HSE06 (partly with r2SCAN force constants) + T-matrix and Boltzmann transport predicts that a Cr atom occupying a C lattice site (Cr_{C}) in 3C-silicon carbide (Q = +1 e, N_unpaired = 3, Cr shifted off the lattice site (quasi-interstitial with adjacent vacancy), free-carrier scattering omitted, N_defect = 1 x 10^20 cm^-3, at 300 K within the RTA) (remark: the same calculation in r2SCAN missed its lab check on dopants that give free carriers; the defect's scattering is probably a little low; leaves out scattering by the defect's spin or reorientation; may not be converged in the phonon mesh) has a 50% accumulation frequency of the lattice thermal conductivity of 1.9 THz and a phonon MFP Λ at κ_cum/κ_L = 50% of 3900 nm.